Computed values

With r2SCAN+D3(BJ), we obtain for neutral S_i in ordered Hf0.5Zr0.5S2 (space group C2/c) (36-atom cell, from the pure elements) a formation enthalpy of 1.2 eV. Calculations on neutral Sr_Te in SrTeO4 (space group C2/c) (24-atom cell, from the pure elements) with PBEsol (remark: doubtful: two programs disagree under PBEsol) yield a formation enthalpy of 3.3 eV. With HSE06+D3(BJ), we obtain for a neutral Se-on-Sn antisite (site 4 of 4) in Sn4S6SeTe (space group P3m1) (36-atom cell, from the pure elements) (remark: doubtful: it includes the strain energy of another functional's geometry) a formation enthalpy of 2.9 eV. Calculations on a neutral Nb vacancy in TaNbW6 (space group Cmmm) (32-atom cell, from the pure elements) with PBEsol yield a formation enthalpy of 4.7 eV. With PBEsol, we obtain for neutral Au_Br in AuCa2O2Br (space group R-3m) (24-atom cell, from the pure elements) a formation enthalpy of 3.4 eV. Calculations on a neutral Ni-on-Ge antisite in FeNi6Ge (space group P4/mmm) (32-atom cell, from the pure elements) with optB86b-vdW (remark: doubtful: it includes the strain energy of another functional's geometry) yield a formation enthalpy of 1.1 eV. With PET-OMat-S (machine-learned potential), we obtain for neutral H_i in Ga2AuPt (space group P-3m1) (36-atom cell, from the pure elements) a formation enthalpy of 0.7 eV. Calculations on neutral Tl_S in TlRbS (space group C2/m) (36-atom cell, from the pure elements) with vdW-DF-cx (remark: doubtful: it includes the strain energy of another functional's geometry) yield a formation enthalpy of 3.6 eV. Calculations on neutral V_Ir in IrRuCaSi2 (space group I-4m2) (25-atom cell, from the pure elements) with r2SCAN+SOC yield a formation enthalpy of 3.3 eV. Calculations on a neutral Y-on-Pd antisite (3-fold site) in Y2Pd6P3 (space group P31m) (33-atom cell, from the pure elements) with WC (remark: doubtful: it includes the strain energy of another functional's geometry) yield a formation enthalpy of -0.1 eV. With r2SCAN, we obtain for a neutral Cu vacancy in NiCuAl4 (space group P-3m1) (24-atom cell, from the pure elements) a formation enthalpy of 1.0 eV. With PBEsol, we obtain for neutral V_Ga (site 1 of 2) in Al3Ga4As7 (space group R3) (56-atom cell, from the pure elements) (remark: doubtful) a formation enthalpy of 3.4 eV.